- α-cristobalite SiO2(101) with a single-silanol density of 4.9 nm⁻², band of the bend of OH bonded to Hf (mixed with the torsion of OH bonded to Si; one mode per cell) at the reacting site after the step Hf-O-H* + TiCl4 → Hf-O-TiCl3* + HCl (earlier: HfCl4 binds at O-H and loses Cl as HCl, then H2O replaces the grafted group's Cl with OH, releasing HCl (three times)), 1.6 nm² supercell: rev-vdW-DF2 (remark: not checked against measurements; the product may have lower forms) IR band intensity per simulation cell (electric field along the surface normal) 0.1 km/mol